DFT-PBEsol run on CuGe (P63/mmc), (10-10) surface plane, 13.1 Å film finished: surface formation energy = 1.06 J m-2
DFT-HSE06 run on In2Ga3P5 (C2), neutral Ga-on-In antisite, 30-atom cell finished: calculated largest spacing between adjacent energy levels near the Fermi level = 2.079 eV, calculated HOMO-LUMO gap = 2.079 eV; vs experimental value: Ga0.6In0.4P (alloy, F-43m): optical gap 1.85 eV (continuous film 3-3.5 nm thick on GaP(111), ion-implanted and annealed, light absorption edge extrapolation)
MACE-MPA-0 (machine-learned potential) run on Na2CdGeO4 (I-4) (remark: without LO-TO splitting) finished: highest optical phonon frequency at Γ = 685 cm^-1
TASK run on Ca4MgTe5 (R-3m), (11-20) surface plane, 4.4 Å film finished: E_vac − E_CBM = 1.42 eV
MS0 run on Fr5RbH2Cl4 (Cm), close pair (remark: doubtful: it includes the strain energy of another functional's geometry) finished: pair interaction energy (negative = attractive) = -0.018 eV
DFT-PBEsol run on Ga2PSb (C2/m), (010) surface plane, 7.3 Å film finished: surface formation energy = 0.65 J m-2
DFT-r2SCAN run on LaYGa2 (P4/mmm), substitutional Hg impurity at the Ga site, 1 in 16 finished: unit-cell edge length a = 3.683 angstrom, unit cell dimension c = 7.336 angstrom, average distance from the impurity site to the 13 nearest atoms = 3.363 angstrom, change in average atomic volume = 0.903 %
DFT-r2SCAN run on Ba4ZnAl (P4/mmm), neutral Ar interstitial, 24-atom cell finished: density of electronic states g(E) within roughly 0.4 eV on either side of the Fermi level = 0.836 states/eV per atom